Simulation summary

1. tungstenite (WS2) (space group P63/mmc), (H(i) + Mo(W)) complex, 2H polytype, at the measured lattice, charge -1, Cs symmetry, local vibrational mode: the 2nd highest of 4, a bend or wag of H across its bond to S: RPBE wave number within the harmonic approximation 785 1/cm
2. 4H-SiC, (F(i) + Mg(Si)) complex, 4H polytype, charge +1, C1 but nearly Cs symmetry, local vibrational mode: the 2nd highest of 5, mostly of atoms other than the defect's F and Mg, in a phonon gap: HSE06 at r2SCAN's lattice (remark: its lab check passed, but had no case like this; the ground state's spin is unsure) wave number within the harmonic approximation 700 1/cm
3. α-cristobalite SiO2(101) slab bearing 4.9 single silanols (≡Si-OH) per square nanometer of surface, band of the rock of CH3 bonded to Al (mixed with the motion of the slab's own bonds; the higher in wavenumber of 2 such; 2 modes per cell) at the reacting site after the step Hf-O-H* + AlMe3 → Hf-O-AlMe2* + CH4 (earlier: HfCl4 binds at O-H and loses Cl as HCl, then H2O replaces the grafted group's Cl with OH, releasing HCl (three times)), cell covering 1.6 square nanometres: PBEsol (remark: such values missed their lab check in r2SCAN+rVV10; the product may have lower forms; less sure, as it couples to atoms that were held) intensity-weighted band center in the harmonic approximation 703 1/cm
4. wurtzite AlN (space group P63mc), Sc on Al's site next to interstitial N, charge -3, Cs symmetry, local vibrational mode: the 2nd highest of 3, mostly of atoms other than the defect's N: HSE06 at r2SCAN's lattice harmonic wavenumber for a supercell of 72 lattice sites with single-k-point sampling 1049 1/cm